OH-terminated α-cristobalite SiO₂(101) with 4.9 OH nm⁻² as single silanols, reaction O-Si(OEt)3* + H2 → O-SiH(OEt)2* + EtOH (co-reactant's ligand exchange; following O-H* + Si(OEt)4 → O-Si(OEt)3* + EtOH; the grafted Si is bonded to one O of the surface), A_cell = 1.63 nm²
functional: RPBE//r²SCAN+rVV10
remark: not checked against measurements
E(pre-reaction complex) − E(surface) − E(gas-phase reactant): 0.03 eV
ΔE_rxn (separated reactants → separated products): 0.76 eV
net energy change for adsorption plus surface reaction, starting from separated reactants and excluding product desorption: 0.77 eV
energy change on desorption of the product molecule (adsorbed → gas): -0.02 eV

Ge(111), with one H on each top Ge atom, etch step (*Ge)2GeF2 + H2O(g) → (*Ge)GeF2(OH) + *GeH (H2O breaking the Ge-Ge back bond; once the site has reacted with 1 HF), 1.25 nm² cell
functional: RPBE//r²SCAN+rVV10
remark: not checked against measurements
E_ads = E(surface + reactant) − E(surface) − E(reactant): -0.01 eV
product energy minus the sum of the isolated reactant energies: 0.61 eV

Si(111) with every top Si atom bearing a single F, etch step (*Si)SiF3 + Br(g) → *Si• + SiBrF3(g) (Br• breaking the last Si-Si back bond; once the site has reacted with 2 F2), 1.15 nm² slab cell
functional: rev-vdW-DF2//r²SCAN+rVV10
remark: not checked against measurements; an adsorbed atom starts beneath the surface; without the halogen atom's spin-orbit coupling
E_ads of the reactant prior to reaction (more negative = stronger binding): -0.14 eV
ΔE_rxn (separated reactants → separated products): -2.15 eV
energy change from the separated reactants to the products as adsorbed, desorption not included: -2.47 eV

a-Si₃N₄ with 4.3 NH₂/nm² and 4.3 NH/nm², etch step (*N)3Si(NH2) + HCl(g) → (*N)3SiCl + NH3(g) (HCl replacing NH2), Si site with initial Si-N bond lengths of 1.73, 1.73, 1.79 and 1.79 Å, cleavage of the 1.73 Å bond, 1.16 nm² surface cell
functional: rev-vdW-DF2//r²SCAN+rVV10
remark: not checked against measurements; a proton is already shared or passed in the adsorbed state; one patch of a glass that a learned potential made; one site of one small amorphous model; the surface is metastable, as it has a lower form
E_ads = E(surface + reactant) − E(surface) − E(reactant): -1.30 eV